Computed values

Within ωB97M-V/SMD//B3LYP-D4 with no outer waters, aqueous [MoOF4(H2O)] (distorted octahedral, singlet) is found to have a lowest Wiberg bond order from Mo to F of 0.70, a highest Wiberg bond order from Mo to F of 0.71, a Wiberg bond order from Mo to oxo of 2.00 and a Wiberg bond order from Mo to water of 0.18.